Calculations on diffusion of interstitial Ti in boron monoarsenide (BAs) (zinc-blende, net charge 0, unpaired electrons: 2) with HSE06 (remark: this method missed its lab check) yield an Em (3D) of 2.97 eV.